DFT results

According to r²SCAN, a (1 1 0) slab of tetragonal CrTa4W [P4/mmm] (4.5 Å thin film) (remark: doubtful) has a density of states within about 0.2 eV of the Fermi energy of 1.118 states/eV per atom.
At the HSE level, a (11-20) slab of trigonal CHfNTa [P3m1] (4.6 Å thin film) shows a density of states within about 0.2 eV of the Fermi energy of 0.576 states/eV per atom.
At the r2SCAN+rVV10 level, a (0 0 1) slab of tetragonal Pd2Te [I4/mmm] (4.1 Å thin film) (remark: doubtful) shows a density of states within about 0.2 eV of the Fermi energy of 0.423 states/eV per atom.
According to HSEsol, Co5CuGa4 [P4/mmm] has a density of states within about 0.2 eV of the Fermi energy of 0.308 states/eV per atom, a degree of spin polarisation around EF of -12.90 % and a maximum site-projected spin moment of 1.829 Bohr magnetons.
According to r²SCAN, a freestanding sheet of orthorhombic GeTaTe4 [Cmc2_1] (1L) (remark: doubtful) has a density of states within about 0.2 eV of the Fermi energy of 0.410 states/eV per atom.
At the HSE level, the (100) surface of RuB2 [Pmmn] (18.5 Å film) shows a density of states within about 0.2 eV of the Fermi energy of 0.140 states/eV per atom.
At the HSE level, tetragonal AgSr5Zn4 [P4/mmm] shows a density of states within about 0.2 eV of the Fermi energy of 0.613 states/eV per atom.
According to r²SCAN, a (1 0 0) slab of orthorhombic AlGa2Hf2 [Fdd2] (9.3 Å thin film) has a density of states within about 0.2 eV of the Fermi energy of 0.590 states/eV per atom.